DFT results

1. Ba$_{3}$Ru$_{2}$O$_{9}$ in R$\bar{3}$m, neutral oxygen vacancy (V$_{\mathrm{O}}$): r²SCAN change of the net moment by a vacancy 0.23 μB
2. KErW2O8 in C2/c, neutral O vacancy: r²SCAN (remark: 4f moments left out) change of the net moment by a vacancy 0.00 μB
3. LaAu$_{2}$In$_{4}$ in Pnma, neutral lanthanum vacancy (V$_{\mathrm{La}}$): r²SCAN change of the net moment by a vacancy 0.00 μB
4. InZr$_{4}$N$_{3}$ in P6$_{3}$/mmc, neutral indium vacancy (V$_{\mathrm{In}}$): r²SCAN change of the net moment by a vacancy 1.09 μB
5. Ag$_{2}$CdSnSe$_{3}$S in Cm, neutral selenium vacancy (V$_{\mathrm{Se}}$): r2SCAN+rVV10 change of the net moment by a vacancy 0.00 μB
6. Cs$_{3}$GeSe$_{3}$ in C2/c, neutral selenium vacancy (V$_{\mathrm{Se}}$): r2SCAN+rVV10 change of the net moment by a vacancy 0.00 μB
7. ZnBe3Te4 in I-42m, neutral Zn vacancy: r2SCAN+rVV10 change of the net moment by a vacancy 0.00 μB
8. Sr$_{4}$Nb$_{5}$O$_{15}$ in C2/m, neutral oxygen vacancy (V$_{\mathrm{O}}$): r²SCAN change of the net moment by a vacancy 0.00 μB
9. CuSbSe in Pmn2$_{1}$, neutral copper vacancy (V$_{\mathrm{Cu}}$): r²SCAN change of the net moment by a vacancy 0.00 μB
10. NbIr$_{2}$ in I4$_{1}$/amd, neutral iridium vacancy (V$_{\mathrm{Ir}}$): r²SCAN change of the net moment by a vacancy 0.00 μB
11. Ta3Ga2N in P4132, neutral N vacancy: r²SCAN change of the net moment by a vacancy 0.00 μB
12. Cu2ZnGeTe3S in Cm, neutral Cu vacancy: r²SCAN change of the net moment by a vacancy 0.00 μB
13. Ca$_{19}$In$_{8}$N$_{7}$ in Fm$\bar{3}$m, neutral nitrogen vacancy (V$_{\mathrm{N}}$): r²SCAN change of the net moment by a vacancy 0.00 μB
14. Cu2CdSiTe2S2 in C2, neutral Te vacancy: r²SCAN change of the net moment by a vacancy 0.00 μB
15. quadruple perovskite YCu$_{3}$V$_{4}$O$_{12}$, neutral oxygen vacancy (Vac$_{\mathrm{O}}$): r²SCAN change of the net moment by a vacancy 2 μB
16. ordered CuGa$_{0.5}$Al$_{0.5}$Se$_{2}$ in P222$_{1}$, neutral selenium vacancy (V$_{\mathrm{Se}}$): r²SCAN change of the net moment by a vacancy 0.00 μB
17. CoNi$_{6}$Al in P4/mmm, neutral nickel vacancy (V$_{\mathrm{Ni}}$): r²SCAN change of the net moment by a vacancy -0.82 μB
18. Y$_{6}$GaSe$_{4}$S in C2/m, neutral gallium vacancy (V$_{\mathrm{Ga}}$): r2SCAN+rVV10 change of the net moment by a vacancy 0.00 μB
19. stannite Cu$_{2}$HgGeTe$_{4}$ in I$\bar{4}$2m, neutral copper vacancy (V$_{\mathrm{Cu}}$): r2SCAN+rVV10 change of the net moment by a vacancy 0.00 μB
20. MgTaN$_{2}$ in I4$_{1}$/amd, neutral nitrogen vacancy (V$_{\mathrm{N}}$): r²SCAN change of the net moment by a vacancy 0.00 μB
21. L10 MnPt, neutral manganese vacancy (V$_{\mathrm{Mn}}$): r²SCAN change of the net moment by a vacancy 4.92 μB
22. Y$_{4}$Al$_{2}$O$_{9}$ in P2$_{1}$/c, neutral oxygen vacancy (V$_{\mathrm{O}}$): HSE06 change of the net moment by a vacancy 0.00 μB
23. ScZrN$_{2}$ in P6$_{3}$/mmc, neutral nitrogen vacancy (V$_{\mathrm{N}}$): r²SCAN change of the net moment by a vacancy 1.21 μB
24. Mg$_{4}$Ir$_{7}$Ge$_{6}$ in Im$\bar{3}$m, neutral magnesium vacancy (V$_{\mathrm{Mg}}$): r²SCAN change of the net moment by a vacancy 0.00 μB